DFT results

gaseous PCl2(OMe) | PBE0-D3(BJ) | P-Cl distance (centre to ligand) 2.078 Å | P-O distance (centre to ligand) 1.591 Å | intrinsic atomic orbital charge on the central P 0.93 e | Bader charge on the central P 1.88 e
gaseous PClBr2, name: dibromochlorophosphine | ωB97X-D3(BJ) | P-Cl distance 2.038 Å | P-Br distance (center to ligand) 2.207 Å | Br-P-Br angle 100 degrees | Br-P-Cl angle 100 degrees
gaseous PCl2(hmds), hmds: bis(trimethylsilyl)amido | PBE0-D3(BJ) | P-Cl distance (centre to ligand) 2.095 Å | P-N distance (centre to ligand) 1.660 Å | intrinsic atomic orbital charge on the central P 0.81 e | Bader charge on the central P 1.79 e
gaseous PCl2(OiPr) | PBE0-D3(BJ) | P-Cl distance (centre to ligand) 2.083 Å | P-O distance (centre to ligand) 1.584 Å | intrinsic atomic orbital charge on the central P 0.93 e | Bader charge on the central P 1.88 e